First-principles data

* ZrV5Ga2N2 (Amm2, no. 38): r²SCAN average bond length from V to its 2 closest atoms 2.001 angstrom